Computed values

At the HSE06 on r²SCAN geometries level, an In atom (bonded to 5 O; 2.65 Å from the defect) at interstitial H (charge -1; as a hydroxyl; nearest metals Ga at 2.4 Å, In at 2.7 Å, Ga at 2.7 Å, In at 2.9 Å and Ga at 3.2 Å) in a-InGaZnO₄ (cooling rate 3 K/ps) (remark: such values missed their lab check, which had only other elements; a learned potential made the glass; it may ionize in a larger cell; metals trap two of the electrons, and in HSE06 such forms are almost never as stable as charge +1) shows a quadrupole coupling C_Q of ¹¹⁵In of 191 MHz.
At the a collision-limit estimate on r²SCAN-D4//PBE0-D3(BJ) level, the gas-phase reaction [Li(NEtMe)]2 → 2 Li(NEtMe) (remark: not checked against measurements) shows a log10 of an upper bound on the high-pressure rate constant in s⁻¹ (200 °C) of -4.4, a log10 of an upper bound on the high-pressure rate constant in s⁻¹ (300 °C) of -0.2 and a log10 of an upper bound on the high-pressure rate constant in s⁻¹ (400 °C) of 2.7.
According to rev-vdW-DF2, SiCl₂F/NiSi(111) with mixed Ni/Si termination has a net Bader charge on the adsorbate of -0.28 e, a work function change on adsorption (one adsorbate per 1.16 nm²) of 0.37 eV and a highest harmonic wavenumber of the adsorbate of 839 cm-1.
According to PBEsol on r²SCAN+rVV10 geometries, a free-standing (-101) film of 8 cation layers cut from monoclinic (P21/c) Hf0.5Zr0.5O2 (Hf and Zr in alternate planes, with 1 H2O taken up on each face per 35 Å² cell) (remark: the same calculation in r2SCAN+rVV10 missed its lab check) has a surface energy (mean of both faces, relative to the crystal and free H2O at 0 K) of 0.66 J/m2 and an energy change from the bare film (per H2O taken up, negative if favorable) of -1.621 eV.
At the r²SCAN-D4/SMD//B3LYP-D4 level, the aqueous oxidation of the Si-Ge bond of SiH2(OH)-Ge(SiH3)3 (a cluster model of SiGe) by H2O2 (3 further explicit waters, etchant at 1 mol/L, multistep oxidation) (remark: this method missed its lab check) shows a Gibbs energy of the reactant complex relative to the separated reactants (25 °C) of 17.3 kJ/mol, a Gibbs energy of the first intermediate relative to the separated reactants (adduct, 25 °C) of 59.2 kJ/mol, a Gibbs energy of the second intermediate relative to the separated reactants (adduct, 25 °C) of 35.4 kJ/mol, a Gibbs energy of the third transition state relative to the separated reactants (Ge-O forms, Si-Ge breaks, O-O breaks and 2 H transfers, 25 °C) of 44.7 kJ/mol and a Gibbs energy of the product complex relative to the separated reactants (25 °C) of -409.8 kJ/mol.
According to DFT-PBEsol, polar orthorhombic (Pca21) ZrO2 with Sc on 6.25% of the cation sites and compensating vacancies on 1.56% of the O sites (clamped to the polar phase's (111) plane at 0% biaxial strain, in its own lowest orientation, one quasi-random Zr30Sc2O63 cell) (remark: not checked against measurements) has a shortest edge of the pseudocubic cell of 5.053 Å, a middle edge of the pseudocubic cell of 5.081 Å and a longest edge of the pseudocubic cell of 5.244 Å.
According to r²SCAN on HSE06 geometries, O on N's site next to a vacancy of Al in wurtzite AlN (P63mc) (charge +1, spin 3/2, about Cs symmetry, nucleus: N with 4 Al at 1.89 Å, 2.87 Å from the atom with the most spin, mean of 2 alike) (remark: a state with opposed spins is lower; the ground state is unsure; in a test radical the isotropic part was over 25% off the all-electron value) has an isotropic ¹⁴N hyperfine coupling a of 1.66 MHz and an axial ¹⁴N hyperfine coupling b (A∥ = a + 2b) of 0.97 MHz.
At the transition-state theory on r²SCAN+rVV10 level, the reaction Ti-O + H2O → Ti-OH + H-O of one molecule with one Ti-O bond in amorphous SrTiO3 (at one 1.96 Å bond picked for a low product, with the attacked Ti bonded to 5 O, and the leaving O to 2 Ti and 1 Sr at angles of 103° and 121° to the bond) (remark: not checked against measurements; a learned potential made the glass; other bonds change too; may be several orders of magnitude too high; the search is unsure in glasses with a metal; the attacked bond doesn't fully break; no tunnelling or back reaction) shows a log10 of the rate constant in s⁻¹ (once the molecule is beside the bond, 25 °C) of 7.1 and a log10 of the rate per bond in s⁻¹ (in equilibrium with the gas at 1 bar, 25 °C) of -2.0.
According to hybrid DFT (HSE06), an interstitial O2 molecule in amorphous In-Ga-Zn oxide (In:Ga:Zn = 10:1:1) (at a site beside a void where it rests at charge 0 as a triplet O2 molecule, with O bonded to Zn at 2.32 Å, and O bonded to no metal, Fermi level at the conduction band minimum, against O2 gas) (remark: a learned potential made the glass; not checked against measurements, and a related check on crystals missed; without dispersion; one site in one model) has a formation energy (charge 0) of 0.62 eV, a formation energy (charge -1) of 0.31 eV and a formation energy (charge -2) of 0.37 eV.
According to ωB97M-V//r²SCAN+rVV10, the reaction [C2H3O2]* + MoO2Cl2 → Cl* + [C2H3O2]MoO2Cl* at a full inhibitor layer of acetic acid (bound by AcOH + OH* → C2H3O2* + H2O; 4.1 per nm²), less one molecule per cell, on amorphous TiO2 with 4.1 OH per nm² (1.46 nm² cell) (remark: not checked against measurements; from a constrained structure, not a true saddle; one patch of a glass that a learned potential made) has a transition-state energy (relative to the separated reactants) of -0.30 eV and an activation barrier (from the adsorbed state) of 0.68 eV.
According to LC-ωPBE + transition-state theory with a kT/h prefactor, a Ge dangling bond back-bonded to three Si atoms near the SiO₂/relaxed Si₀.₇₅Ge₀.₂₅(001) interface (0.5 Å into the Si0.75Ge0.25 from interface 2, total charge 0, reaction: Ge• + H2 → Ge-H + H) (remark: one path at one site in one model; the same calculation in HSE06 missed its lab check) has a log10 of the zero-point-corrected forward rate per second (at 125 °C) of -2.1 and a log10 of the zero-point-corrected forward rate per second (at 400 °C) of 4.2.
According to r²SCAN on r²SCAN+rVV10 geometries, a C atom (bonded to O, and to Ni of the surface) of intact adsorbed CO on bare NiAl(110) (coverage 1.08 per nm²) has a Bader charge of C (ground state) of 0.89 e, a Bader charge of C (with the core hole, counting its charge) of 0.19 e and an adsorbate's gain of Bader electrons with the core hole (which overstates the charge transfer) of 1.09.
According to r²SCAN+rVV10, the reaction Zr* + 4 F* + Hhfac(g) → Zr vacancy + ZrF3(hfac)(g) + HF(g) at a top Zr atom (originally bonded to already come out onto the surface, 6.4 Å from its site, and has 6 F) on fluorinated m-ZrO₂(-111), F areal density 18.0 × 10¹⁴ cm⁻² (in a rebuilt form of the surface, 1.33 nm² cell) (remark: this method missed its lab check on which materials etch; the surface has many rebuilt forms, and lower ones may exist; the surface is metastable, as it has a lower form) has an overall reaction energy per atom removed of 2.44 eV.
According to DFT (r2SCAN), a freestanding 1.88 nm thick membrane with (0001) surface orientation, made of TaN (No. 187) (13 atomic layers, both faces Ta-terminated) (remark: magnetic here, unlike the bulk, perhaps spuriously; functionals differ widely on its moments; another spin state competes) has a density of states at the Fermi level of 0.196 states/(eV atom).
According to ωB97M-V//r²SCAN+rVV10, the reaction Hf* + 4 Cl* + 2 CH4(g) → Hf vacancy + HfCl2(CH3)2(g) + 2 HCl(g) at a top Hf atom (originally bonded to 4 O and 3 Cl) on chlorinated monoclinic HfO₂(-111) surface at a Cl coverage of 9.2 nm⁻² (1.31 nm² cell) (remark: r2SCAN+rVV10 missed its lab check on which materials etch; includes the strain of a crowded layer; may include a rearrangement of the surface) has an overall reaction energy per atom removed of 5.95 eV.
According to optB86b-vdW on r²SCAN geometries, a substitutional Mo impurity at the Ta site (Mo_Ta) in Ta₂C (No. 164) (remark: not checked against measurements) has a solution energy (against bulk Mo and bulk Ta) of 0.78 eV.
At the DFT (r2SCAN) level, a substitutional Li impurity at the Ga site (Li_Ga) in GaN (net spin 1 μB at charge -1 and 0 μB at charge -2) (remark: from an extrapolated curve; such barriers missed their lab check, and real ones can be far lower) shows a Marcus capture barrier (electron capture at charge -1) of 0.89 eV and a Marcus capture barrier (hole capture at charge -2) of 0.05 eV.
At the RPBE//r²SCAN+rVV10 level, the initially clean (0001) facet of α-phase Al₂O₃ with HCl adsorbed to a surface density of 10.2 × 10¹⁴ molecules/cm² (1.37 nm² cell) (remark: a rebuilt layer, which a real surface needn't reach) shows a shift of the vacuum level from the unmodified surface (against the potential deep in the slab) of 2.04 eV.
At the DFT (r2SCAN) level, an O atom (bonded to 2 Ga and 1 Zn; 3.84 Å from the defect) at an O vacancy (charge 0; the missing O was bonded to 3 Ga; nearest metals Ga at 1.4 Å, Ga at 1.6 Å, Ga at 2.3 Å, Ga at 3.4 Å and Zn at 3.4 Å) in a-Ga-Zn-O (cation ratio Ga:Zn = 2:1) (remark: such values missed their lab check; a learned potential made the glass; the sign means little, as η is near 1) shows a quadrupole coupling C_Q of ¹⁷O of -4.47 MHz and a field-gradient asymmetry η of 0.95.
According to binary-encounter-Bethe (BEB) theory on Hartree-Fock orbitals with an ωB97M-V threshold, gaseous WCl(NH2) (name: amidochlorotungsten) (remark: not checked against measurements; Hartree-Fock's electronic state may differ from DFT's; a ground state's spin is unsure) has a peak total electron-impact ionization cross section of 11.3 Å² and an electron energy at the peak of the ionization cross section of 68 eV.
At the DFT-PBEsol level, the band of the rock of SiH3 bonded to Si (mixed with the motion of the slab's own bonds; 2 modes per cell) at the reacting site after the step SiH3Cl(g) → SiH3* + Cl* (at two bonded surface atoms (bare Si and bare Si)) on otherwise H-terminated Si(110) (1.3 nm² cell) (remark: not checked against measurements; the product may have lower forms) shows an infrared intensity (per cell, field normal to the surface) of 7.1 km/mol.
At the DFT (r2SCAN) level, a substitutional O impurity at the N site (O_N) in ordered Sc₀.₁₂₅Al₀.₈₇₅N (No. 8) (an ordered alloy, on the 2a site with 3 Al + 1 Sc neighbours at a mean 1.92 Å) shows a unpaired electrons (charge +1) of 0.0 and a unpaired electrons (charge 0) of 1.
At the hybrid DFT (HSE06) level, Hf₀.₅Zr₀.₅O₂, tetragonal, S.G. P42/nmc, cation sites 3.12% Sc and 3.12% P (stress-free, one quasi-random Hf15Zr15ScPO64 cell) (remark: not checked against measurements) shows a theoretical band gap (counting any defect levels) of 5.91 eV.
According to RPBE, Ni3Sn-type MoRh₃ (remark: not checked against measurements) has a ballistic conductance per area (across the (0001) plane) of 0.828 ×10¹⁵ S/m², a ballistic conductance per area (across the (10-10) plane) of 0.735 ×10¹⁵ S/m², a ballistic conductance per area (across the (11-20) plane) of 0.740 ×10¹⁵ S/m², a ballistic conductance per area (across the (10-11) plane) of 0.858 ×10¹⁵ S/m² and a ballistic conductance per area (mean over all planes) of 0.813 ×10¹⁵ S/m².